{"compound": "SrBi2HfO6", "space_group": "R3", "method": "HSE06", "computed Eg [eV]": 4.29}
{"compound": "PtIrGe", "space_group": "F-43m", "method": "HSE06", "computed Eg [eV]": 0.00}
{"compound": "InCuTe2", "space_group": "P-421m", "system": "on the lattice of ScCuTe2", "experimental value": "unstrained InCuTe2 (chalcopyrite, I-42d): band gap = 0.95 eV (298 K)", "method": "HSE06", "computed Eg [eV]": 0.00}
{"compound": "HfIr2Cu", "space_group": "I4/mmm", "method": "PBEsol", "computed Eg [eV]": 0.00}